First-principles data

LiF(100) [Fm-3m] on BaWO4(001) [I4_1/a] by r2SCAN+rVV10 → work of separation 0.464 J/m², shortest distance across 2.15 Å, interface dipole -0.148 eV
Pm-3m BaZrO3(110) on P6322 CaTa4O11(10-12) by r2SCAN+rVV10 → work of separation 1.83 J/m², shortest distance across 1.89 Å, interface dipole -0.847 eV
Ag(111) [Fm-3m] on Ru7B3(0001) [P6_3mc] by r2SCAN+rVV10 → work of separation 3.08 J/m², shortest distance across 2.67 Å, contact potential -0.0863 eV
NaCl(110) [Fm-3m] on SiGe(110) [F-43m], coincidence cell 2 by r2SCAN+rVV10 → work of separation 0.412 J/m², shortest distance across 2.25 Å, interface dipole -1.40 eV
Ru(0001) [P6_3/mmc] on BaMoO4(101) [I4_1/a] by r2SCAN+rVV10 (remark: this method failed a lab check: work of separation) → work of separation 0.695 J/m²